Computed values

r²SCAN predicts that W substituting for Ru at the Σ7 (321)[-111] symmetric tilt grain boundary in CsCl-type RuAl (substituting for Ru 2.9 Å from the boundary plane, one solute atom per 1.00 nm²) (remark: not checked against measurements) has a bulk-to-segregation-site energy difference for the solute, substitutional in bulk RuAl as reference (negative = exothermic segregation) of -0.40 eV. r²SCAN gives Al-site Ti at the commensurate RuAl(110)/3C-SiC(111) heterointerface, Si-terminated on the SiC side (substituting for Al 3.1 Å from the interface plane, one solute atom per 1.64 nm², matched at 13:20 surface cells, rotated by 16.1°, SiC strained by 0.8% and -1.3%) (remark: not checked against measurements; an idealized interface, with no sites tried inside the SiC; the host has moments that may be an artifact) a bulk-to-segregation-site energy difference for the solute, substitutional in bulk RuAl as reference (negative = exothermic segregation) of -0.04 eV. r²SCAN predicts that Al-site P at the commensurate RuAl(110)/TiN(111) heterointerface, N-terminated on the TiN side (one solute atom per 1.64 nm², matched at 13:21 surface cells, rotated by 11.3°, TiN strained by 1.7% and -1.2%) (remark: not checked against measurements; an idealized interface, with no sites tried inside the TiN) has an E<sub>seg</sub> at the most stable segregation site, relative to a substitutional site in bulk RuAl (negative if bound) of 0.03 eV.